DFT results

1. CNNbZr [Pmma], biaxially strained by +1% in the (001) plane: LAK density of states within about 0.2 eV of the Fermi level 0.242 states/eV per atom, energy relative to the unstrained cell 4.060 meV/atom, mean in-plane stress, positive in tension 5.779 GPa
2. Ni-Cu compound Ni4Cu3 [I4/mmm]: HSE06 density of states within about 0.2 eV of the Fermi level 0.370 states/eV per atom, spin polarisation near the Fermi level -46.69 %, largest spin moment on one atom 0.931 μB
3. Nb-Ni-Pt compound Nb2NiPt [P2/m]: LDA density of states within about 0.2 eV of the Fermi level 0.977 states/eV per atom
4. Co-Nb compound CoNb6 [I4/mmm], under uniaxial strain of +1.5% in the [001] direction, other dimensions fixed: PBEsol density of states within about 0.2 eV of the Fermi level 1.079 states/eV per atom, energy relative to the unstrained cell 2.695 meV/atom, uniaxial stress, positive in tension 4.098 GPa
5. MoReS4 (molybdenum rhenium sulfide), 2D slab, under an in-plane biaxial strain of +4.5%: r2SCAN density of states within about 0.2 eV of the Fermi level 0.331 states/eV per atom, energy relative to the unstrained cell 30.08 meV/atom, mean in-plane stress, positive in tension 4.583 N/m
6. hcp aluminum: r2SCAN+D3(BJ) density of states within about 0.2 eV of the Fermi level 0.384 states/eV per atom, mean Fermi velocity 14.99 10⁵ m/s
7. WVTe4 (tungsten vanadium telluride) [Cmm2]: HSE06 density of states within about 0.2 eV of the Fermi level 0.322 states/eV per atom
8. Mo4GaPbC2 (molybdenum gallium lead carbide) [P-6m2], cell parameters taken from Mo4GaGeC2: PBEsol density of states within about 0.2 eV of the Fermi level 0.529 states/eV per atom
9. La3SnN2 (lanthanum tin nitride) [I4/mmm]: HSE06 density of states within about 0.2 eV of the Fermi level 0.345 states/eV per atom
10. SrMg2InGe (strontium magnesium indium germanide) [I4mm]: LAK density of states within about 0.2 eV of the Fermi level 0.235 states/eV per atom
11. CSiTiV [P-3m1], -0.8% axial strain in the [0001] direction: HSE06 density of states within about 0.2 eV of the Fermi level 0.298 states/eV per atom, energy relative to the unstrained cell 0.825 meV/atom, uniaxial stress, positive in tension -2.712 GPa
12. Fe2AlSi (iron aluminum silicide) [P4/mmm]: r2SCAN density of states within about 0.2 eV of the Fermi level 0.838 states/eV per atom, mean Fermi velocity 2.832 10⁵ m/s, shear modulus (Hill average) 148.0 GPa, Young's modulus (Hill average) 366.5 GPa, elastic constant C11 405.4 GPa, elastic constant C12 154.6 GPa
13. Sr-Pt-Al compound Sr2PtAl [R3m], biaxially strained by +2.4% in the (0001) plane: r2SCAN density of states within about 0.2 eV of the Fermi level 0.817 states/eV per atom, mean Fermi velocity 4.497 10⁵ m/s, mean in-plane stress, positive in tension 1.555 GPa
14. AlB4NP4 [R3m], P = 20 GPa: GFN1-xTB (tight binding) density of states within about 0.2 eV of the Fermi level 0.326 states/eV per atom
15. Co-Pt compound Co7Pt [Fm-3m], biaxially strained by +1% in the (001) plane: r2SCAN density of states within about 0.2 eV of the Fermi level 0.815 states/eV per atom, spin polarisation near the Fermi level -67.04 %, largest spin moment on one atom 1.993 μB, mean in-plane stress, positive in tension 2.026 GPa
16. SrPdNi4 [P-6m2]: PBEsol density of states within about 0.2 eV of the Fermi level 1.147 states/eV per atom, spin polarisation near the Fermi level -46.28 %, largest spin moment on one atom 0.518 μB